In2GaPBi2 (I-4m2) | GGA-PBEsol | density of states N(E) averaged over approximately E_F ± 0.2 eV: 0.088 states/eV per atom
Ta2 Zn1 (Fmmm, No. 69) | PET-MAD-S 1.6 (machine-learned potential) | bulk modulus B: 164 GPa
F6 Ga1 K1 Ni1 (P312, No. 149) | PET-OMat-S (machine-learned potential) | lowest optical phonon frequency at Γ (imaginary shown as negative): 100.7 cm⁻¹
C4 Co1 Fe1 Mn2 (I-4, No. 82), -1.2% strain applied along the [001] axis | SOGGA | magnetization M: 0.13 μ_B/atom
Ag1 Br2 H1 (I4/mcm, No. 140) | HSE06 hybrid DFT | cell volume per atom: 21.3 Å3/atom
Ba1 La1 O6 Ti2 (P4/mmm, No. 123) | SevenNet-l3i5 (machine-learned potential) | formation energy from the elements: -3.19 eV/atom
Co1 Ir2 W1 (Ama2, No. 40) | GGA-PBEsol | cell volume per atom: 13.4 Å3/atom
K1 La1 Se2 (R-3m, No. 166) | evGW0@r2SCAN | computed band gap: 3.70 eV
D019 Fe3Ga | r2SCAN meta-GGA | magnetization M: 1.79 μ_B/atom
BaMgInGa2 (F222) | PET-OMat-S (machine-learned potential) | bulk modulus B: 39 GPa
Hf2SnS5Te (P3m1) | r2SCAN+D3(BJ) | cell volume per atom: 23.7 Å3/atom
Au1 Ti5 (P4/mmm, No. 123) | BLYP | computed band gap: 0.00 eV
Co3 Mn2 Zn1 (P-3m1, No. 164) | r2SCAN meta-GGA | cell volume per atom: 11.8 Å3/atom
Cd3 Hg1 Se1 Te3 (P3m1, No. 156) | r2SCAN meta-GGA | Debye temperature from elastic constants: 155.9 K
Bi2 C4 Na6 O16 S1 (Fd-3, No. 203) | TM (remark: doubtful: it includes the strain energy of another functional's geometry) | formation energy from the elements: -1.56 eV/atom
Ba3N2 (P-3m1) | r2SCAN meta-GGA | computed band gap: 0.00 eV